Crystal, Space group, System, Method, Remark, Result
beta-sodium vanadium trioxide, "Pnma, No. 62", -, r²SCAN+rVV10, -, bulk modulus 43 GPa
hexagonal promethia, -, -, HSE06, 4f levels left out, computed band gap 5.41 eV
Nb4Co7Ga4, I-42m, -, r2SCAN, the magnetic order is undecided, magnetic moment 0.39 μB/atom
Li3FeN2 (lithium nitridoferrate(III)), "Ibam, No. 72", "double counting: following, kelvin: 600", "PBEsol+DMFT at 600 K, paramagnetic", -, paramagnet's gap by DMFT 0.6 eV; paramagnet's largest lasting local moment along one axis by DMFT 4.2 μB; largest instantaneous local moment along one axis by DMFT 4.24 μB
HfOsB, "Pmma, No. 51", -, r2SCAN, -, formation energy -0.77 eV/atom
BiIrTe, P213, -, PBE, -, volume 24.1 Å³/atom
CeIr4Be4, "P4_2/nmc, No. 137", -, r2SCAN, -, formation energy -0.65 eV/atom
BiSbI2, C2/m, -, "the learned potential PET-MAD, at its own relaxed structure and not DFT's", -, "volume, as a learned potential alone relaxes it 42.26 Å³ per atom; formation energy, as a learned potential alone relaxes it -0.331 eV per atom; energy above rivals, as a learned potential alone relaxes it 28 meV per atom"
Mn2OI2, "I4/mmm, No. 139", -, HSE06, -, computed least direct gap 3.49 eV; density 4.53 g/cm³
RbPbGaO4, I-4, -, HSE06, -, formation energy -1.29 eV/atom
PbLuO2Cl, P21/m, -, HSE06, -, computed band gap 4.29 eV
NaLuS2 (sodium lutetium sulfide), "I4_1/amd, No. 141", -, r2SCAN, -, shear modulus 43 GPa; Young's modulus 103 GPa